First-principles data

tin monocarbide (space group P63mc), neutral H interstitial defect (H_i), 32-atom host supercell, Sn-rich regime by DFT (LDA) (remark: doubtful: it includes the strain energy of another functional's geometry) -> E_form 1.70 eV
VSe2 (space group P-3m1), sheet, 1 layer by vdW-DF -> density of states within about 0.2 eV of the Fermi energy 0.495 states/eV per atom, spin polarisation near the Fermi level -14.34 %, largest on-site spin moment 0.633 Bohr magnetons
HfZrTi2O8 (space group C222) by PBEsol+U -> mixing energy relative to HfTiO4 and ZrTiO4 in the I-4m2 structure 0.640 meV per atom
1T-vanadium(IV) telluride, ultrathin sheet, 4 monolayers by rev-vdW-DF2 -> net magnetic moment μ 0.24 μ_B/atom
disodium acetylide (space group I41/acd), (110)-oriented surface, 4.7 Å slab by PBE0@PBE -> calculated band gap Eg 5.50 eV
Ca2Au2Pb (space group P4/mbm), (100)-oriented surface, 11.7 Å slab by PBEsol+D3(BJ) -> electron work function 2.95 eV
Hg3SeTe2 (space group I-4m2), (100) surface, 6.8 Å film by DFT (PBEsol) -> calculated direct band gap 0.546 eV
rock-salt yttrium monoantimonide, La substitutional on Y (La_Y), substituted fraction x = 1/16 by DFT (PBEsol) -> ΔE_sub 0.01 eV